Calculated properties

| crystal | space group | system | method | mean distance to the nearest neighbour [Å] | shortest distance from Ca to its first shell of neighbours [Å] | longest distance from Ca to its first shell of neighbours [Å] |
|---|---|---|---|---|---|---|
| Ca2CuO2Cl2 (calcium copper oxychloride) | I4/mmm, no. 139 | +1.2% shear strain between [110] and [001] | DFT-PBEsol | 2.305 | 2.464 | 2.475 |